amorphous InGaZnO4 (cooled at 3 K/ps), O atom (bonded to 2 In, 1 Ga and 1 Zn; to 2 In and 2 Zn without the defect; 2.67 Å from the defect) at interstitial H (charge -1; as H on metal; nearest metals In at 1.9 Å, Zn at 1.9 Å, Zn at 2.5 Å, In at 3.2 Å and In at 3.3 Å)
functional: r2SCAN meta-GGA
remark: such values missed their lab check; a learned potential made the glass; usually not the lowest form at this charge; includes a lasting rearrangement of the glass; the sign means little, as η is near 1
nuclear quadrupole coupling constant C_Q of ¹⁷O: -1.17 MHz
η_Q: 0.95